Simulation summary

HSE gives In2AuAgS4 (I-4, No. 82) a formation energy of -0.5 eV per atom.